Simulation summary

DFT (PBE) predicts that ScNi [Pm-3m, #221] (wavelength: 800, thickness: 10) has a chroma C* of 5, a share of sunlight that a flat surface absorbs of 43 %, a share of daylight that a film 10 nm thick passes of 39 % and a width of the hyperbolic range of photon energy of 0.00 eV.